DFT results

When the (010) surface of SrS3 in Aea2 (4.0 Å film) is calculated with optB88-vdW (remark: doubtful: it includes the strain energy of another functional's geometry), the E$_{surf}$ is 0.49 J m⁻².

When a (110)-oriented surface of NiCo$_{2}$Fe$_{4}$Mn$_{3}$ in Pmmm, orthorhombic (6.0-Å-thick slab) is calculated with PET-OMat-S (machine-learned potential), the E$_{surf}$ is 2.18 J m⁻².

When a (11-20)-oriented surface of PdSrAs in P6$_{3}$/mmc, hexagonal (8.5-Å-thick slab) is calculated with MACE-MPA-0 (machine-learned potential), the E$_{surf}$ is 0.86 J m⁻².

When the (110) surface of Ti2Mo2Rh in I4/mmm (6.6 Å film) is calculated with r2SCAN meta-GGA, the E$_{surf}$ is 2.63 J m⁻².

We ran HSE06 hybrid DFT on a (11-20)-oriented surface of AlInPSb in R3m, rhombohedral (10.5-Å-thick slab) (remark: doubtful: it includes the strain energy of another functional's geometry) and found that its E$_{surf}$ is 0.29 J m⁻².

When the (010) surface of ZnSiO3 in Pnc2 (14.4 Å film) is calculated with DFT (PBEsol), the E$_{surf}$ is 0.97 J m⁻².

We ran PET-MAD-S 1.6 (machine-learned potential) on a (10-10)-oriented surface of Pt$_{5}$W in R32, rhombohedral (5.5-Å-thick slab) and found that its E$_{surf}$ is 2.29 J m⁻².

When a (0001)-oriented surface of Rh$_{2}$Cr in P6$_{3}$/mmc, hexagonal (12.7-Å-thick slab) is calculated with HSE06 hybrid DFT (remark: doubtful: it includes the strain energy of another functional's geometry), the E$_{surf}$ is 1.37 J m⁻².

We ran HSE06 hybrid DFT on a (100)-oriented surface of Ni$_{2}$Sc$_{2}$Si in Immm, orthorhombic (3.9-Å-thick slab) (remark: doubtful: it includes the strain energy of another functional's geometry) and found that its E$_{surf}$ is 1.86 J m⁻².

We ran BEEF-vdW on a (001)-oriented surface of AlGa$_{2}$Ca in Pnma, orthorhombic (5.6-Å-thick slab) (remark: doubtful: it includes the strain energy of another functional's geometry) and found that its E$_{surf}$ is 0.85 J m⁻².

We ran DFT (PBEsol) on a (010)-oriented surface of TaLaN$_{2}$O in Pmc2$_{1}$, orthorhombic (11.3-Å-thick slab) and found that its E$_{surf}$ is 1.71 J m⁻².

We ran r2SCAN meta-GGA on the (100) surface of Y2ScGe2 in P4/mbm (14.5 Å film) and found that its E$_{surf}$ is 1.55 J m⁻².

When a (100)-oriented surface of RbICl in P-1, triclinic (18.3-Å-thick slab) is calculated with DFT-LDA (remark: doubtful: it includes the strain energy of another functional's geometry), the E$_{surf}$ is 0.20 J m⁻².

We ran r2SCAN meta-GGA on a (100)-oriented surface of Ti$_{3}$WC$_{4}$ in I4/mmm, tetragonal (8.6-Å-thick slab) and found that its E$_{surf}$ is 1.57 J m⁻².

When a (010)-oriented surface of Mo$_{3}$Nb$_{2}$Ti in Amm2, orthorhombic (11.4-Å-thick slab) is calculated with vdW-DF3-opt2 (remark: doubtful: it includes the strain energy of another functional's geometry), the E$_{surf}$ is 2.68 J m⁻².

When a (001)-oriented surface of Pd$_{2}$Ta in I4/mmm, tetragonal (8.4-Å-thick slab) is calculated with r2SCAN meta-GGA, the E$_{surf}$ is 2.23 J m⁻².

When a (110)-oriented surface of MoTi$_{2}$Mg in P4/mmm, tetragonal (6.8-Å-thick slab) is calculated with optPBE-vdW, the E$_{surf}$ is 1.81 J m⁻².

When the (010) surface of MnAl2 in Fddd (7.9 Å film) is calculated with PET-OMat-S (machine-learned potential), the E$_{surf}$ is 1.95 J m⁻².

When a (100)-oriented surface of Al$_{2}$CoMn$_{2}$B$_{2}$ in Cmmm, orthorhombic (4.3-Å-thick slab) is calculated with r2SCAN+rVV10 (remark: doubtful: it includes the strain energy of another functional's geometry), the E$_{surf}$ is 2.92 J m⁻².

When a (110)-oriented surface of Co$_{4}$Fe in I4/m, tetragonal (13.2-Å-thick slab) is calculated with BEEF-vdW (remark: doubtful: it includes the strain energy of another functional's geometry), the E$_{surf}$ is 2.49 J m⁻².

We ran HSE06 hybrid DFT on a (11-20)-oriented surface of LuLiSTe in P3m1, trigonal (6.1-Å-thick slab) and found that its E$_{surf}$ is 0.64 J m⁻².

When a (100)-oriented surface of ZnSb$_{2}$ in P2$_{1}$/c, monoclinic (9.8-Å-thick slab) is calculated with r2SCAN meta-GGA, the E$_{surf}$ is 0.29 J m⁻².

When a (001)-oriented surface of Al$_{8}$Ir$_{2}$V in Immm, orthorhombic (11.1-Å-thick slab) is calculated with r2SCAN meta-GGA, the E$_{surf}$ is 2.12 J m⁻².

We ran MS-PBEl on a (010)-oriented surface of Al$_{6}$NiFe$_{5}$ in Cmmm, orthorhombic (12.1-Å-thick slab) (remark: doubtful: it includes the strain energy of another functional's geometry) and found that its E$_{surf}$ is 2.08 J m⁻².

When a (001)-oriented surface of Bi$_{2}$Ir in C2/m, monoclinic (11.4-Å-thick slab) is calculated with MACE-MPA-0 (machine-learned potential), the E$_{surf}$ is 0.39 J m⁻².

We ran DFT (PBEsol) on a (110)-oriented surface of W$_{5}$V$_{4}$Nb in P4/mmm, tetragonal (6.5-Å-thick slab) and found that its E$_{surf}$ is 3.22 J m⁻².

When a (11-20)-oriented surface of InCe$_{2}$ in P6$_{3}$/mmc, hexagonal (8.1-Å-thick slab) is calculated with DFT (PBEsol), the E$_{surf}$ is 0.94 J m⁻².

When a (10-10)-oriented surface of Cu$_{2}$ScMg in P6$_{3}$/mmc, hexagonal (3.8-Å-thick slab) is calculated with HSE06 hybrid DFT (remark: doubtful: it includes the strain energy of another functional's geometry), the E$_{surf}$ is 1.57 J m⁻².

We ran r2SCAN meta-GGA on a (100)-oriented surface of CuCaBaO$_{3}$ in C2/m, monoclinic (6.2-Å-thick slab) and found that its E$_{surf}$ is 0.61 J m⁻².

When a (101)-oriented surface of Mn$_{5}$V$_{4}$Nb in P4/mmm, tetragonal (8.5-Å-thick slab) is calculated with r2SCAN meta-GGA, the E$_{surf}$ is 3.58 J m⁻².

We ran r2SCAN+rVV10 on a (001)-oriented surface of PdFeSb$_{4}$ in P2$_{1}$/c, monoclinic (12.8-Å-thick slab) (remark: doubtful: it includes the strain energy of another functional's geometry) and found that its E$_{surf}$ is 0.65 J m⁻².

When a (11-20)-oriented surface of Cd$_{2}$RaP$_{2}$ in P-3m1, trigonal (11.0-Å-thick slab) is calculated with r2SCAN meta-GGA, the E$_{surf}$ is 0.62 J m⁻².